GaAs, arsenic–gallium divacancy (V(As)–V(Ga)), charge +1, spin 1/2, about Cs symmetry, nucleus: As with 3 Ga at 2.41 to 2.44 Å, 3.63 Å from the atom with the most spin, mean of 2 alike; PBEsol on HSE06 geometries (remark: sensitive to the k-mesh); ⁷⁵As NQCC: -47.5 MHz; net spin within the atom's Voronoi cell: 0.051 electrons
α-quartz SiO2 (space group P3221), As–F defect pair (As(Si)–F(i)), charge +1, spin 1/2, about C1 symmetry, nucleus: As with 4 O at 1.68 to 1.69 Å, part of the defect, 2.35 Å from the atom with the most spin; r²SCAN on HSE06 geometries; ⁷⁵As NQCC: 32.5 MHz; net spin within the atom's Voronoi cell: -0.004 electrons
Si, As–Zn defect pair (As(Si)–Zn(Si)), charge 0, spin 1/2, about Cs symmetry, nucleus: As with 3 Si at 2.39 Å and 1 Zn at 2.45 Å, part of the defect, 3.93 Å from the atom with the most spin; HSE; ⁷⁵As NQCC: -106 MHz; η_EFG: 0.03; net spin within the atom's Voronoi cell: 0.004 electrons; atomic s spin population ρ_s (PAW sphere): -0.001 electrons; p-projected spin magnetization within the atom's PAW sphere: 0.001 electrons; d-orbital spin population in the atom's PAW sphere: 0.001 electrons